Q: What does ωB97X-D3(BJ) give for the transition state of the gas-phase abstraction MoCp2Cl2 + CH3 → MoCp2Cl + CH3Cl (doublet path)?
A: The bond-breaking Mo···Cl distance is 2.59 angstrom, the order of the breaking molybdenum-chlorine bond from Mayer analysis is 0.66, the r(C–Cl) for the bond being formed is 2.26 angstrom and the C–Cl Mayer bond order (forming bond) is 0.38.

Q: What does RPBE on r2SCAN geometries give for vacancy-assisted Ni migration in CoSi2 (Fm-3m) (initial configuration Ni on Si site plus V(Si), ground-state pair has Ni shifted to the Co site) (remark: not checked against measurements; the host rearranges differently round the pair and the lone vacancy)?
A: The solute–vacancy binding enthalpy at 0 K (positive when the pair is bound) is 0.40 eV.

Task: estimate the ωB97X-D3(BJ) result for an intermediate of the gas-phase ligand exchange Cu(hfac)(cod) + AlH3 → CuH(cod) + AlH2(hfac) (singlet, with both the old and the new bonds; cod: 1,5-cyclooctadiene, hfac: hexafluoroacetylacetonate).
Answer: length of the Cu–O bond that is cleaved in the reaction 2.05 angstrom, Mayer bond order (MBO) of the Cu–O bond cleaved during the reaction 0.29, length of the Al–H bond that is cleaved in the reaction 1.70 angstrom, Mayer bond order (MBO) of the Al–H bond cleaved during the reaction 0.53, d(Cu–H) for the bond formed by the reaction 1.62 angstrom and Cu-H Mayer bond order (bond formed by the reaction) 0.46

Task: estimate the G0W0@ωB97X-D3(BJ)//ωB97X-D3(BJ) result for gaseous InMe(OMe)2 (name: dimethoxo(methyl)indium) (remark: not checked against measurements).
Answer: ionization energy of occupied level 8, counted from the highest, degenerate levels grouped 14.7 eV, ionization energy of occupied level 9, counted from the highest, degenerate levels grouped 15.1 eV, ionization energy of occupied level 10, counted from the highest, degenerate levels grouped 15.8 eV, ionization energy of occupied level 11, counted from the highest, degenerate levels grouped 21.3 eV, ionization energy of occupied level 12, counted from the highest, degenerate levels grouped 22.3 eV and ionization energy of occupied level 13, counted from the highest, degenerate levels grouped 24.6 eV

Q: What does r2SCAN+rVV10//rev-vdW-DF2 give for RuH2(PF3)4* → RuH2(PF3)3* + PF3* on Al-terminated RuAl(100) with 1.9 CH3CH(CH2)CH3 nm⁻² preadsorbed (in-plane cell area 1.61 nm²) (remark: the same calculation in rev-vdW-DF2 missed its lab check on clean surfaces' barriers; any barrier to entering the layer is left out; further bonds break past the saddle)?
A: The transition-state energy relative to the gas-phase reactant is -0.12 eV.

Q: What does ωB97M-V/C-PCM//B3LYP-D4 give for the aqueous cleavage of the Ge-H bond of Ge(GeH3)3-H (a cluster model of germanium) by NH2O⁻ (3 further explicit waters, etchant at 1 mol/L, direct path with no adduct) (remark: this method missed its lab check; ωB97M-V's barriers for Ge and SiGe are far above those from measured etch rates)?
A: The Gibbs free energy barrier at 25 °C (largest rise from the reactants or any preceding minimum) is 124.0 kJ/mol and the per-bond log10 TST rate (rate in s⁻¹) for 1 M etchant at T = 25 °C is -8.9.

Q: What does r2SCAN meta-GGA give for interstitial O in hexagonal La2O3 (P-3m1) (spin magnetic moments of 0 and 1 μB in charge states +2 and +1, respectively, metastable in charge state +1) (remark: one charge is never the lowest (negative U); one vibration describes it poorly; from an extrapolated curve; such values missed their lab check)?
A: The dimensionless Huang–Rhys coupling constant S for the defect relaxing in charge state +2 from its charge +1 geometry is 39 and the dimensionless Huang–Rhys coupling constant S for the defect relaxing in charge state +1 from its charge +2 geometry is 170.

Task: estimate the rev-vdW-DF2 result for the sublimation 1/4 Zn4(C5H9O)4(Et)4(s) → ZnC7H14O(g) (C5H9O has SMILES [O-]CC1CCC1) (molecular solid, space group: I41/a, formula units per primitive cell: 2) (remark: this method missed its lab check on differences between like compounds).
Answer: ZPE correction to the sublimation energy -3.6 kJ/mol

Task: estimate the PW6B95-D3(BJ)//ωB97X-D3(BJ) result for the product complex of the gas-phase silylation Sc(Me-amd)3 + SiH4 → Sc(Me-amd)2(SiH3) + HMe-amd (singlet; HMe-amd: N,N'-dimethylacetamidine, Me-amd: N,N'-dimethylacetamidinate) (remark: not checked against measurements).
Answer: relative enthalpy ΔH at 298 K (isolated reactants taken as zero) 57.6 kJ/mol

Task: estimate the DFT-LDA result for polar orthorhombic (Pca21) ZrO2 with Al on 3.12% of the cation sites and H on 1.56% of the anion sites (stress-free, one quasi-random Zr31AlO63H cell) (remark: not checked against measurements).
Answer: calculated band gap (counting any defect levels) 3.72 eV

Task: estimate the PBEsol ΔSCF on r2SCAN+rVV10 geometries result for a surface Zn atom (bonded to 3 S, and to O of the adsorbate; 0.3 Å below the adsorbate-free surface's top heavy atom) beside intact adsorbed acetic acid on bare zinc-blende ZnS(110) (adsorbed at an areal density of 0.82/nm²) (remark: its lab check passed, but had no case like this).
Answer: ΔBE(Zn 2p3/2) vs. the substrate peak -0.18 eV

Q: What does r2SCAN-D4/SMD//B3LYP-D4 give for Ge-Si bond breaking by OH⁻(aq) in SiGe modeled as a Ge(SiH3)(OH)2-SiH3 cluster (plus 2 explicit H2O, etchant conc. 1 M, proceeding associatively) (remark: this method missed its lab check; ωB97M-V's barriers for Ge and SiGe are far above those from measured etch rates)?
A: The Gibbs free energy barrier at 25 °C (largest rise from the reactants or any preceding minimum) is 60.4 kJ/mol and the per-bond log10 TST rate (rate in s⁻¹) for 1 M etchant at T = 25 °C is 2.2.

Task: estimate the r2SCAN+rVV10 result for a gain peak (mostly the antisymmetric Ge-H stretch of GeH2 bonded to Ge and Si) in the infrared difference spectrum (after less before, reacting groups only, field normal to the surface, 20 cm-1 line width) of the step Ge2H6(g) → Ge2H5* + H* (at the two atoms of one dimer (bare Si and bare Si)) on Si(001)-(2×1) surface terminated with hydrogen except at the reaction site (in-plane cell area of 2.4 nm²) (remark: the product may have lower forms).
Answer: harmonic frequency 2112 1/cm

Task: estimate the r2SCAN meta-GGA result for an O atom (bonded to 1 In, 1 Ga and 1 Zn; 2.94 Å from the defect) at an O vacancy (charge +2; the missing O was bonded to 2 In and 1 Zn; nearest metals Zn at 1.9 Å, In at 1.9 Å, In at 2.3 Å, In at 3.1 Å and In at 3.2 Å) in amorphous In-Ga-Zn oxide (In:Ga:Zn = 4:1:1) (remark: such values missed their lab check; a learned potential made the glass).
Answer: ¹⁷O quadrupole coupling constant (C_Q) 5.91 MHz and quadrupolar asymmetry parameter ηQ 0.04

Task: estimate the LDA on r2SCAN+rVV10 geometries result for a free-standing (110) film of 8 cation layers cut from monoclinic (P21/c) Hf0.5Zr0.5O2 (Hf and Zr in alternate planes, with 3 HF taken up on each face per 38 Å² cell) (remark: not checked against measurements; sensitive to the arrangement of H).
Answer: absolute difference in E_vac between the top and bottom surfaces 0.10 eV

Q: What does r2SCAN on r2SCAN+rVV10 geometries give for a surface Ru atom (bonded to 2 H and 9 Ru; level with the adsorbate-free surface's top heavy atom; one of 3 alike) beside reacted Hf(NEt2)4 (turned into C16H41HfN4 (with H from the slab, with no bond to the surface)) on H/Ru(0001) (1 ML, fcc hollow) (adsorbed at an areal density of 0.63/nm²) (remark: other products may be lower)?
A: The ground-state Bader charge of Ru is 0.10 e and the final-state Bader charge of Ru, including the core-hole charge is -0.21 e.

Task: estimate the ωB97M-V/SMD//B3LYP-D4 result for aqueous F⁻-induced Si–Si bond cleavage in SiH3–SiH3, a cluster model for silicon (1 extra explicit H2O, 1 M etchant, associative mechanism) (remark: this method missed its lab check; no saddle was found, so a constrained structure stands in for it; with so few waters the separated reactants lie too high, so the etchant seems too reactive).
Answer: electronic energy of transition state 2, where the silicon–silicon bond breaks, relative to infinitely separated reactants 10.0 kJ/mol and Eel(TS3, Si–O forming) − Eel(separated reactants) 14.1 kJ/mol

Task: estimate the r2SCAN ΔSCF result for an O atom (neighbours Ga at 1.83 Å (which has 4 O), Ga at 1.90 Å (4 O), Zn at 1.98 Å (4 O); 3.75 Å from the defect) at an O vacancy (charge 0; the missing O was bonded to 2 Ga and 2 Zn; nearest metals Ga at 1.2 Å, Ga at 1.6 Å, Zn at 2.4 Å, Zn at 2.4 Å and Zn at 3.4 Å) in amorphous Ga-Zn oxide (Ga:Zn = 1:1) (remark: not checked against measurements; a learned potential made the glass).
Answer: ΔBE(O 1s) relative to the O mean in the defect-free film -0.28 eV

Task: estimate the transition-state theory on rev-vdW-DF2//r2SCAN+rVV10 result for the etch step *RhBr2 + *Br → RhBr3(g) (the Rh is an adatom, and takes Br from the terrace) on Rh(111) with 4.0 Br per nm² on its terrace (0.99 nm² cell) (remark: not checked against measurements; a higher saddle may lie on the way; its electronic state is in doubt; r2SCAN+rVV10's magnetism here may be an artefact; the products lie above the transition state; the saddle may be that of another motion).
Answer: log10 of the rate constant of the barrier-crossing step at 25 °C, with k in s⁻¹ 8.5, log10 of the rate constant of the barrier-crossing step at 250 °C, with k in s⁻¹ 10.0 and log10 of the rate constant of the barrier-crossing step at 600 °C, with k in s⁻¹ 10.8

Q: What does PBEsol on HSE06 geometries give for a missing O atom in InGaZnO4 (P2/m) (Ga and Zn ordered in rows, charge +1, spin 1/2, on the O site with 3 In and 1 Zn at a mean 2.12 Å, about Cs symmetry, nucleus: O with 1 Zn at 2.03 Å and 3 In at 2.13 to 2.19 Å, 3.94 Å from the atom with the most spin) (remark: this charge is never the stable one)?
A: The a_iso(¹⁷O) is -62.2 MHz, the anisotropic ¹⁷O hyperfine coupling constant b (A∥ = a + 2b) is -8.04 MHz, the ¹⁷O quadrupole coupling constant is 1.57 MHz and the spin density integrated over the atom's Voronoi cell is 0.061 electrons.

Task: estimate the LAK on r2SCAN geometries result for an O atom (bonded to 3 In at 2.06 to 2.28 Å) in In-Ga-O in the amorphous phase (In:Ga at. ratio 2:1) (no defects, quench #3) (remark: such values missed their lab check; a learned potential made the glass).
Answer: ¹⁷O quadrupole coupling constant (C_Q) 5.98 MHz

Q: What does DD-PBE0 on HSE06 geometries give for Ag substituting for Al in w-AlN (charge -1, spin 1/2, about C3v symmetry, nucleus: Al with 4 N at 1.86 to 1.91 Å, 1.86 Å from the atom with the most spin, mean of 3 alike) (remark: the isotropic part lacks core polarization)?
A: The isotropic hyperfine parameter a for ²⁷Al is -14.7 MHz and the ²⁷Al dipolar hyperfine coupling b (A∥ = a_iso + 2b) is 0.46 MHz.

Task: estimate the HSE06 on r2SCAN geometries result for an O atom (bonded to 1 In and 4 Zn; to 4 Zn without the defect; 3.24 Å from the defect) at interstitial H (charge +1; as a hydroxyl; nearest metals Zn at 2.4 Å, Zn at 2.5 Å, In at 2.5 Å, Ga at 2.7 Å and In at 2.7 Å) in a-In–Ga–Zn–O with cation ratio In:Ga:Zn = 2:1:3 (remark: such values missed their lab check; a learned potential made the glass; includes a lasting rearrangement of the glass; the sign means little, as η is near 1).
Answer: ¹⁷O quadrupole coupling constant (C_Q) 2.79 MHz

Task: estimate the LDA on rescaled PBEsol geometries result for the alternating A- and B-type close-packed steps on the (0001) surface of Co (P63/mmc) (average of the two alternating single-layer steps on the unreconstructed stepped (0 1 -1 10) surface with 10.6 Å wide terraces) (remark: the same calculation in r2SCAN+rVV10 missed its lab check).
Answer: energy to form one repeat length of step edge 505 meV and step line energy 207.6 meV/Å

Q: What does RPBE on r2SCAN geometries give for the recoil ejection of OH from the surface of GaN(10-10) with one OH on each top Ga and one H on each top N (OH with 1 O-Ga bond to the surface given a translational kick straight out along the normal, its O starting 0.48 Å under the highest atom, in a 0.99 nm² cell at 0 K) (remark: not checked against measurements)?
A: The unrelaxed removal energy of neutral OH (all atoms fixed) is 4.53 eV.

Task: estimate the transition-state theory on r2SCAN+rVV10 result for the reaction Al-N-H* + BCl3 → Al-N-BCl2* + HCl (next cycle's ligand exchange; following N-H* + AlMe3 → N-AlMe2* + CH4 and then N-AlMe2* + NH3 → N-AlMe(NH2)* + CH4 and then N-AlMe(NH2)* + NH3 → N-Al(NH2)2* + CH4; the grafted Al is bonded to one N and two NH2 of the surface) on (0001) face of β-Si3N4 bearing 6.0 NH2 and 6.0 NH per 100 Å² (in-plane supercell area of 1.50 nm²) (remark: this method missed its lab check on barriers; the products lie above the transition state).
Answer: log10 of the rate constant (s⁻¹) for reaction from the adsorbed state at 100 °C 3.0, log10 of the rate constant (s⁻¹) for reaction from the adsorbed state at 200 °C 5.1, log10 of the rate constant (s⁻¹) for reaction from the adsorbed state at 300 °C 6.5 and log10 of the rate constant (s⁻¹) for reaction from the adsorbed state at 400 °C 7.4

Task: estimate the TASK result for an N vacancy near the interface of HfO2 on GaN(0001) (6.2 Å into the GaN from interface 2, the N face, (000-1), of GaN against HfO2, at a site bonded to 4 Ga) (remark: one site in one model; a metastable level in HSE06; the same calculation in HSE06 missed its lab check).
Answer: defect transition level (+3/+2) above EV of GaN 0.15 eV

Task: estimate the r2SCAN meta-GGA result for Nb-doped rutile GeO2 (P42/mnm) with 6.25% of the Ge sites substituted (2.2×10²¹ cm⁻³) (periodic dopants in charge state q = 0, undoped lattice parameters from r2SCAN, w/o SOC) (remark: not checked against measurements).
Answer: calculated centroid of the majority-spin Nb d-derived in-gap level, measured from the valence band maximum 2.47 eV, calculated bottom of the majority-spin Nb d level in the gap, above the valence band edge 2.36 eV, calculated top of the majority-spin-channel Nb d defect band in the gap, referenced to the VBM 2.55 eV, occupation of the Nb d level in the gap, majority spin 100 % and PDOS weight on Nb of the majority-spin Nb-d in-gap state 79 %

Q: What does r2SCAN meta-GGA give for V_O with NH added, near the amorphous ZrO2/amorphous Al2O3 interface (a-Al2O3 side of interface 1, d = 0.1 Å) (remark: one site in one model; includes a wider rearrangement of the stack; a lower structure may be missing; not checked against measurements)?
A: The passivation energy E_pass with N2 and H2 molecules as atom reservoirs, negative for exothermic, at mid-gap EF of amorphous ZrO2 is -0.92 eV and the passivation reaction energy (negative if exothermic) from NH3, releasing H2, Fermi level at mid-gap of amorphous ZrO2 is 0.07 eV.

Q: What does r2SCAN meta-GGA give for interstitial O at the interfaces of SiO2 with both polar surfaces of 4H-SiC (interface 1, SiO2 against the Si face ((0001)) of 4H-SiC, 7.2 Å into the 4H-SiC, bonded to 1 C and 2 Si when charged +2, to 4 Si when charged -2) (remark: one site in one model; the same calculation in HSE06 missed its lab check)?
A: The (0/-2) charge transition level above the VBM of 4H-SiC is 2.07 eV.

Task: estimate the rev-vdW-DF2 result for solid Ga2(C6H14NO)2(Me)4 (C6H14NO has SMILES CC(C)N([O-])C(C)C) (hypothetical molecular crystal isostructural with the Al analogue, space group P-1, 1 f.u. per primitive cell).
Answer: dens. 1.369 g/cm³ and lowest optical phonon frequency at Γ 40 1/cm

Q: What does HSE06-D3(BJ)//r2SCAN+rVV10 give for the reaction Si(OCH3)3* + CH3OH(g) → Si(OCH3)4* + H* (on O) at a top Si atom (originally bonded to 4 O) on a-SiO2 carrying 1.4 free OH nm⁻² (surface area of 1.45 nm² per cell) (remark: not checked against measurements; a state may be metastable; another Si also takes a fifth neighbour, which the equation doesn't show; one patch of a glass that a learned potential made; the site is in a strained three-membered ring; the surface is metastable, as it has a lower form)?
A: The energy change on ligand uptake is -0.42 eV.